DFT-PBE run on tungsten molybdenum nitride W4MoN5 (space group Cm, No. 8), +1% [100] uniaxial strain finished: average volume per atom = 10 Å3/atom